HSE12 gives the intermetallic Ba2Pt4InSn (10-10) surface in P-3m1 (4.0 Å film) a calculated band gap of 0.00 eV.
r2SCAN predicts that the (010) surface of Cd3ZnSe3Te in Cm (6.4 Å film) has a γ_surf of 0.30 J/m^2.
PBEsol predicts that the (110) surface of RhPtNi2 in P4mm (5.7 Å film) has a γ_surf of 2.48 J/m^2.
SCAN+rVV10 predicts that a neutral Mg vacancy (VMg) in a sheet of MgSn3O4 (magnesium tin oxide) (32-atom cell) (remark: doubtful) has a VBM depth below vacuum of 5.42 eV.
r2SCAN gives the KNCO (11-20) surface in R3m (12.5 Å film) a γ_surf of 0.19 J/m^2.
r2SCAN gives intermetallic TiMo8 in C2/m a heat of formation of -0.09 eV/atom.
r²SCAN+SOC predicts that a neutral F vacancy (VF) (2-fold site) in TlCuF3 (thallium copper fluoride) in I4/mcm (30-atom cell, from the pure elements) (remark: doubtful: it includes the strain energy of another functional's geometry) has a ΔEf of 3.14 eV.
r²SCAN-L predicts that a (010) slab of AgSn2Se3 (silver tin selenide) in Immm (11.4 Å film) has a D(E) averaged from about 0.2 eV below to about 0.2 eV above EF of 0.313 states/eV per atom.
r2SCAN predicts that a neutral Se vacancy (VSe) (next to 2 Cd and 2 Zn) in Cd2HgZnSe4 (cadmium mercury zinc selenide) in Amm2 (32-atom cell, from the pure elements) has a ΔEf of 3.11 eV.
HSE06 gives the (100) surface of SrS3 in P-421m (10.0 Å film) a calculated band gap of 2.33 eV.
PBEsol gives Al8GaInAs4Sb6 in Pm an optical reflectance for 589 nm light of 40.33 %, a refractive index at 589 nm of 4.358, a k at 589 nm of 0.711, a refractive index at 193 nm of 0.871 and a k at 193 nm of 2.274.
r2SCAN gives a Ni substitutional on Pt (NiPt) in intermetallic PtAuAgZn in P4mm (1 in 8) a D(E) averaged from about 0.4 eV below to about 0.4 eV above EF of 0.288 states/eV per atom.
PBEsol predicts that the intermetallic MgSc5Zn4 (110) surface in P4/mmm (9.3 Å film) has a D(E) averaged from about 0.2 eV below to about 0.2 eV above EF of 1.283 states/eV per atom.
WC gives a Pd substitutional on Au (PdAu) in InAgAu2Y3Mg2 in Cm (1 in 6) (remark: doubtful: it includes the strain energy of another functional's geometry) a substitution energy of 0.03 eV.
HSEsol+SOC predicts that the (11-20) surface of ZnInAsTe in R3m (10.7 Å film) has a conduction band minimum below the vacuum level of 4.03 eV.
PBEsol gives a film, in (100) orientation, of intermetallic Pd2Au3In2 (about 9 Å thick (on the ordered crystal's own axes), with Ag for the outermost Pd) an avg. NN distance rNN of 2.776 Å, a geometric thickness (center to center of the outermost atoms) of 7.873 Å and a substituent–host NN distance in the slab of 2.776 Å.
SOGGA predicts that Hf substituting for Zr (14-fold site) in MgZr6N in P-1 (1 in 18) (remark: doubtful: it includes the strain energy of another functional's geometry) has a substitution energy of 0.07 eV.
HSE06 predicts that a neutral Hf interstitial in La2HfO5 in C2/c (48-atom cell) has a maximum host-atom displacement Δr_max of 1.115 Å.
HSE06 gives a film, in (001) orientation, of intermetallic Co2Pt (about 11 Å thick, with Fe for the outermost Co) a net magnetic moment μ of 1.70 μ_B/atom.
HSE06 gives a neutral Ga vacancy (VGa) (site 1 of 3) in intermetallic La2IrAu3Ga4 in P-4m2 (30-atom cell, from the pure elements) (remark: doubtful: it includes the strain energy of another functional's geometry) a ΔEf of 1.53 eV.
PBEsol gives a (100) slab of BaCaZnP2 (barium calcium zinc phosphide) in Cmc21 (6.3 Å film) a VBM depth below vacuum of 3.49 eV.
PBEsol gives a (11-20) slab of CsGaBiH (cesium gallium bismuth hydride) in P3m1 (6.8 Å film) a VBM depth below vacuum of 3.66 eV.
SCAN+rVV10 predicts that a Na substitutional on Mo (NaMo) in wolframite-type magnesium molybdate in P2/c (1 in 4) (remark: doubtful: it includes the strain energy of another functional's geometry) has a substitution energy of 11.53 eV.
PBEsol gives a Ca substitutional on La (CaLa) (next to 12 La) in intermetallic La7Zr in Fm-3m (1 in 28) a D(E) averaged from about 0.4 eV below to about 0.4 eV above EF of 1.493 states/eV per atom.
PBEsol predicts that the intermetallic PtPd5 (11-20) surface in P-6m2 (8.2 Å film) has a WF of 4.98 eV.
PBEsol gives a neutral Zn vacancy (VZn) in ZnSrC2N4 in P21/m (32-atom cell) (remark: doubtful: the moment doesn't fit the electron count, so bands are partly filled on this k-mesh) a net spin magnetization integrated over the cell of 0.637 μB and a maximum site-projected spin moment of 0.069 μB.
HSE06 predicts that a neutral Zr vacancy (VZr) in intermetallic HfZrAl4 in F-43m (24-atom cell, from the pure elements) (remark: doubtful: it includes the strain energy of another functional's geometry) has a ΔEf of 3.30 eV.
r²SCAN+SOC gives a Ge substitutional on Ga (Ge_Ga) (next to 6 Ga, 3 Nb and 3 V) in Nb3VGa2C2 (niobium vanadium gallium carbide) in P3m1 (1 in 8) a D(E) averaged from about 0.4 eV below to about 0.4 eV above EF of 0.451 states/eV per atom.
PBEsol predicts that a (100) slab of CaRhNiSi2 (calcium rhodium nickel silicide) in I-4m2 (7.9 Å film) has a D(E) averaged from about 0.2 eV below to about 0.2 eV above EF of 0.688 states/eV per atom.
r2SCAN predicts that a neutral Sn vacancy in Li2MnSnSe4 in I-4 (32-atom cell) has a net spin magnetization integrated over the cell of 0.000 μB and a maximum site-projected spin moment of 4.135 μB.
PBEsol+DMFT gives a neutral Mg vacancy (VMg) in MgCrGaS4 (magnesium chromium gallium sulfide) in Imma (28-atom cell) a highest long-lived on-site d-electron moment in the paramagnetic (PM) phase of 3.047 μB and a largest instantaneous d-shell magnetic moment of 3.288 μB.
r2SCAN gives a neutral Ba vacancy (VBa) in Pd6Ba2BSb in C2/m (30-atom cell) a D(E) averaged from about 0.4 eV below to about 0.4 eV above EF of 0.472 states/eV per atom.